Calculated properties

- B on Si's site with added H near the interface of nitrided SiO2 on the polar faces of 4H-SiC, 3.7 Å inside 4H-SiC at interface 1 with nitrided SiO2 (Si face, (0001)): TASK (remark: one site in one model; one charge is only metastable; the same calculation in HSE06 missed its lab check) thermodynamic charge-state transition energy (0/-1) measured from the valence band top of 4H-SiC 3.31 eV